Simulation summary

Task: estimate the PET-OMat-S (machine-learned potential) result for Mo5Ge3 (space group I4/mcm, #140).
Answer: mean atomic volume 15.3 Å3/atom